{"compound": "CaMo₂S₃", "space_group": "P1̄", "method": "r2SCAN", "density [g/cm³]": 4.29, "cohesive energy [eV/atom]": 4.93}
{"compound": "UTaO₅", "space_group": "C2/c", "method": "r2SCAN+U", "density [g/cm³]": 8.45, "energy above competing phases [meV/atom]": -11}
{"compound": "Ir₉Zn₅GaSi₃", "space_group": "P4mm", "method": "r2SCAN", "density [g/cm³]": 15.32, "energy above competing phases [meV/atom]": 42, "cohesive energy [eV/atom]": 5.35, "states at Fermi level [per eV per atom]": 0.20}
{"compound": "cristobalite-type BAsO₄", "method": "r2SCAN", "density [g/cm³]": 3.63, "energy above competing phases [meV/atom]": -60, "cohesive energy [eV/atom]": 5.23, "observed": "density 3.64 g/cm³ (tetragonal, 298 K)"}